First-principles data

* θ-TaN(0001) with a full layer of NH in the next N sites and adsorbed AsH$_{3}$, coverage 1.12 per nm², intact: r²SCAN+rVV10 (remark: an idealized termination) deformation energy of the surface 0.00 eV, deformation energy of the adsorbate 0.00 eV, interaction energy of the deformed adsorbate and surface -0.23 eV, nonlocal dispersion term of the adsorption energy -0.16 eV, zero-point energy change on adsorption 0.02 eV, highest harmonic wavenumber of the adsorbate 2189 cm-1
* solid Ga2(tBu)4(C2H4N)2 (C2H4N has SMILES [CH-]=NC), molecular crystal, space group P21/c, 2 formula units per primitive cell: rev-vdW-DF2 density 1.260 g/cm³, lattice constant along the unique axis 12.257 Å
* amorphous InGaZnO_x (In/Ga/Zn molar ratio 2/1/2), O atom (of a hydroxyl; neighbours Zn at 1.94 Å (which has 4 O), Ga at 2.14 Å (5 O), In at 2.25 Å (4 O); H at 1.001 Å; 1.0 Å from the defect) at interstitial H (charge -1; as a hydroxyl; nearest metals Zn at 2.4 Å, Ga at 2.5 Å, Ga at 2.6 Å, In at 2.8 Å and Ga at 2.8 Å): HSE06 ΔSCF on r²SCAN geometries (remark: a learned potential made the glass; the structure isn't a minimum in HSE06; it may ionize in a larger cell; metals trap two of the electrons, and in HSE06 such forms are almost never as stable as charge +1; includes a lasting rearrangement of the glass; without the cell's charged background, about 0.2 eV higher per unit of positive charge) core-level O 1s binding-energy shift (relative to its element's mean in the defect-free film) 0.74 eV
* gaseous Fe(CO)4(OH2), name: aquatetracarbonyliron: binary-encounter-Bethe (BEB) theory on Hartree-Fock orbitals with an ωB97M-V threshold (remark: not checked against measurements; its ionization threshold is unsure; Hartree-Fock's electronic state may differ from DFT's) peak total electron-impact ionization cross section 15.5 Å², electron energy at the peak of the ionization cross section 103 eV